Calculated properties

[r2SCAN+rVV10] (101) face of alpha-cristobalite SiO2 carrying 4.9 hydroxyls per square nanometre as single silanols, Ge atom (in C6H20GeHfN3O3; bonded to 3 O, and to O of the surface) of the adsorbed product of the step Ge-O-H* + Hf(NMe2)4 → Ge-O-Hf(NMe2)3* + HNMe2 (earlier: GeCl4 binds at O-H and loses Cl as HCl, then H2O replaces the grafted group's Cl with OH, releasing HCl (three times)), coverage 0.61 × 10¹⁴ cm⁻² (remark: the product may have lower forms): smallest bonded Ge–O distance = 1.74 Å, longest Ge–O bond = 1.76 Å, adsorbate–substrate bond distance d(Ge–O) = 1.74 Å, z coordinate relative to the highest non-hydrogen atom of the slab without adsorbate = 1.2 Å
[r2SCAN+rVV10] amorphous MoO3 with 4.1 OH/nm² (model of the native oxide on Mo), reaction HfCp2Me2 → HfC12H16* (in which its Hf-C bond parts; HfCp2Me2 = bis(cyclopentadienyl)dimethylhafnium), in-plane cell area 1.46 nm² (remark: not checked against measurements; one patch of a glass that a learned potential made): reaction energy from the separated reactants to the adsorbed products = -3.52 eV
[transition-state theory on rev-vdW-DF2//r2SCAN+rVV10] Si(100) (2×1) reconstructed surface with every dimer atom capped by one H, reaction Si-H* + butanal → Si-(butanal·H)*, surface cell area 1.18 nm², p = 10 Pa (remark: this method missed its lab check on sticking probabilities): Arrhenius activation energy for reaction from the adsorbed state (250 °C) = 1.05 eV, log10[k(250 °C)/s⁻¹] for the adsorbed precursor state reacting = 1.5, common logarithm of the rate coefficient for the reverse process (per second) at 250 °C = -9.1, log10 of the probability of reaction per gas-surface collision at 250 °C = -12.7
[r2SCAN+rVV10//rev-vdW-DF2] the reaction BHOC(CF3)(CHC(CF3)(O))* → hfac* + BH* on Rh(111), hfac: hexafluoroacetylacetonate (remark: the same calculation in rev-vdW-DF2 missed its lab check; the slab's lower magnetic state isn't used): forward barrier E_a,fwd, referenced to the adsorbed reactant = 1.40 eV
[HSE06 on r2SCAN geometries] amorphous gallium zinc oxide with an atomic Ga:Zn ratio of 2:1, Ga atom (bonded to 4 O at 1.81 to 1.90 Å) (the higher in coupling of 2 such), undefected host, quenched structure no. 1 (remark: such values missed their lab check; a learned potential made the glass): C_Q(⁷¹Ga) = 18.6 MHz
[PBEsol on r2SCAN geometries] zirconium(III) nitride (Fm-3m, #225), Cu-for-Zr substitution (Cu_{Zr}) (remark: not checked against measurements): dissolution energy of Cu with elemental bulk Cu and Zr as reference states = 4.46 eV
[LAK on r2SCAN geometries] amorphous InGaZnO4 of low density (5.53 g/cm³), O atom (bonded to 1 In, 1 Ga and 2 Zn; 3.78 Å from the defect) at an O vacancy holding two H (charge +2; as one H on metal and a hydroxyl; the missing O was bonded to 2 In and 1 Zn; nearest metals In at 2.1 Å, In at 2.1 Å, Zn at 2.6 Å, Zn at 3.6 Å and Zn at 3.6 Å) (remark: such values missed their lab check; a learned potential made the glass): C_Q (e²qQ/h) of ¹⁷O = 3.16 MHz
[r2SCAN on HSE06 geometries] hexagonal gallium mononitride, Cr-for-Ga substitution (Cr_{Ga}), charge 0, spin 3/2, about C1 symmetry, nucleus: Ga with 4 N at 1.94 to 1.96 Å, 3.21 Å from the atom with the most spin: nuclear quadrupole coupling constant (NQCC) of gallium-69 = -3.21 MHz, spin-up minus spin-down electron count in the atom's Voronoi cell = 0.009 electrons
[DFT-r2SCAN] a-InGaZnO (In:Ga:Zn = 2:1:1), O atom (bonded to 2 In and 1 Ga at 1.83 to 2.17 Å), undefected host, quenched structure no. 7 (remark: such values missed their lab check; a learned potential made the glass): C_Q (e²qQ/h) of ¹⁷O = 5.94 MHz, η_Q = 0.59
[HSE06 on r2SCAN+rVV10 geometries] polar o-phase (Pca21) HfO2 containing uncompensated O vacancies at a site concentration of 1.56%, (001) film at +2% biaxial strain, Hf32O63 cell, uniform polarization reversal with the polar and spacer layers swapping roles (remark: not checked against measurements; the path passes a structure below both polar states): polarisation switching barrier = 23.1 meV per formula unit
[B2GP-PLYP-D3(BJ)//ωB97X-D3(BJ)] gas-phase dissociative ionization e⁻ + SeH(tBu) → Se(tBu) + H⁺ + 2 e⁻ (remark: not checked against measurements): thermochemical threshold at 0 K = 16.71 eV
[r2SCAN+rVV10] O adsorbed on clean Ru(0001), coverage 11.9 nm⁻², 0.76 nm² slab cell (remark: this method missed its lab check on level shifts): work function = 6.37 eV, ΔWF vs. unmodified surface = 1.29 eV
[PBEsol on HSE06 geometries] sapphire (aluminum(III) oxide), Al vacancy defect (Vac_{Al}), charge 0, spin 3/2, about C3 symmetry, nucleus: Al with 6 O at 1.76 to 2.08 Å, 1.94 Å from the atom with the most spin, mean of 3 alike (remark: the ground state is unsure): ²⁷Al quadrupolar coupling constant = -4.51 MHz, spin-up minus spin-down electron count in the atom's Voronoi cell = -0.005 electrons
[ωB97M-V/SMD//B3LYP-D4 with no outer waters and a literature proton hydration energy] ionization equilibrium [Zn(C2H4NO2)(H2O)4]⁺ ⇌ H⁺ + [Zn(C2H4NO2)(OH)(H2O)3] in aqueous media, ligand, in any protonation state: glycinate (remark: this method missed its lab check; the method's mean absolute error on like measurements is 4.1 log units): −log K_a at 25 °C = 9.1, Δ_rG° at 25 °C = 51.8 kJ/mol
[RPBE//rev-vdW-DF2] Al(N(CH3)2)2Cl on Al-terminated RuAl(100) (remark: the same calculation in rev-vdW-DF2 missed its lab check on binding energies): G_ads (harmonic), 10 Pa, 200 °C = 0.03 eV, G_ads (harmonic), 10 Pa, 300 °C = 0.36 eV, G_ads (harmonic), 10 Pa, 400 °C = 0.69 eV
[HISS] O vacancy near the interface of monoclinic HfO2 with its (001) face on amorphous SiO2, 6.0 Å into the amorphous SiO2 from interface 1, total charge 0, reaction: Si-Si + H2 → Si-H + H-Si (remark: one path at one site in one model; an end point may not be fully relaxed; the path dips below its start; the reactants have a lower arrangement; not checked against measurements): ΔE‡ (forward) = 2.65 eV, reaction energy = -0.09 eV
[DFT-HSE06] ZB gallium monoarsenide, Si–vacancy complex (Si_{Ga}–Vac_{As}), spin magnetic moments of 0 and 1 μB in charge states +2 and +1, respectively, metastable in charge state +2 (remark: one charge is never the lowest (negative U); the pair isn't bound at some charges; such energies were too low in their lab check): vertical emission energy for radiative electron capture at charge state +2 = 0.33 eV, vertical hole photoionization energy of the defect in charge state +2 = 1.01 eV
[DFT-HSE06] N on O's site in amorphous In-Zn oxide (In:Zn = 1:5), at an O site originally bonded to Zn at 2.02 Å, Zn at 2.04 Å, Zn at 2.05 Å, In at 2.30 Å (remark: a learned potential made the glass; not checked against measurements, and a related check on crystals missed; a single hole may be bound too weakly; one site in one model): E_CBM - E(+1/0) = 0.26 eV, E_CBM - E(0/-1) = 0.82 eV, E(+1/0) - E_VBM = 1.73 eV, E(0/-1) - E_VBM = 1.17 eV
[ωB97M-V//r2SCAN+rVV10] tBuCOOH adsorbed on β-Si3N4(0001) with 6.0 F and 6.0 NH per nm², undissociated, 0.67 molecules/nm² (remark: not checked against measurements): E_slab+ads − E_slab − E_ads,free = -0.83 eV
[PBE0-D3(BJ)//ωB97X-D3(BJ)] gaseous Zr(NEtMe)2, name: bis(ethylmethylamido)zirconium (remark: a ground state's spin is unsure): E_el(S = 1) − E_el(S = 0) = -0.01 eV
[DFT-PBEsol] SrHfO3 in its perovskite form, (001)-oriented film under +2% biaxial strain, Pnma phase (remark: not checked against measurements): theoretical VBM–CBM gap = 4.0 eV
[RPBE] Ge (Fd-3m), in tension along [110], other stresses relaxed (remark: not checked against measurements): engineering strain at the peak of the tensile stress–strain curve = 25 %
[PBEsol on r2SCAN geometries] elemental tantalum (Im-3m, #229), Na solute (remark: the same calculation in r2SCAN missed its lab check on differences between solutes): equilibrium activation enthalpy of vacancy-assisted diffusion, with its most stable site as the zero of energy = 3.54 eV
[ωB97M-V/SMD//B3LYP-D4 with no outer waters] aqueous conversion of [VO(C2O4)(OH)(H2O)2] (distorted octahedral, singlet, ligand bound by 2 carboxyl O) to [VO2(C2HO4)(H2O)2] (octahedral, singlet, ligand bound by 2 carboxyl O, protonated at carboxyl O), balanced by liquid water; ligand, in any protonation state: oxalate (remark: not checked against measurements): standard Gibbs free energy change at 25 °C = 9.1 kJ/mol